Calculated properties

According to r2SCAN+rVV10 with HSE06 band edges, R-3m Ba3V2O8(0001) on P63/mmc BaNiO3(10-10) has a valence band lineup (Ba3V2O8 measured from BaNiO3) of -0.20 eV and a conduction band lineup (Ba3V2O8 measured from BaNiO3) of 1.95 eV.
According to r2SCAN+rVV10, magnesium(0001) on a Hf-terminated aluminium diboride-structured hafnium diboride (0001) substrate has a work of interfacial separation per unit area of 2.56 J/m², an adhesion energy W_ad (capped at twice the metal's surface energy) of 1.33 J/m², a Young contact angle θ_Y of 0 degrees and an interfacial spacing d of 2.70 Å.
At the r2SCAN with HSE06 band edges level, ruthenium/4H-SiC(000-1) (remark: this method failed its lab check) shows a Φ_Bn of 1.29 eV and a Φ_Bp of 1.85 eV.
At the r2SCAN level, niobium trialuminide/gallium nitride (0001) shows an interface energy per unit area of -0.49 J/m².
At the r2SCAN with HSE06 band edges level, Lu3Si5/silicon(100), with C segregation (remark: this method failed its lab check) shows a Φ_Bn of 0.02 eV and a Φ_Bp of 1.10 eV.
According to r2SCAN+rVV10 with dielectric-dependent hybrid r2SCAN band edges, cadmium germanium arsenide (110) (I-42d) grown on silver aluminum selenide (110) (I-42d), coincidence cell 3 (remark: this method missed its lab check) has a valence band lineup (CdGeAs2 measured from AgAlSe2) of 1.29 eV and a conduction band lineup (CdGeAs2 measured from AgAlSe2) of -1.03 eV.
At the r2SCAN+rVV10 level, P63/mmc Dy(10-10) on Amm2 KNbO3(100) (remark: this method failed a lab check: work of separation) shows an interface separation energy of 2.20 J/m².
At the r2SCAN+rVV10 level, MnGa(110) (P4/mmm) on top of lanthanum oxyfluoride (101) (P4/nmm) shows a shortest nearest-neighbour distance across the interface of 1.92 Å and a dipole-induced potential shift at the interface of 1.20 eV.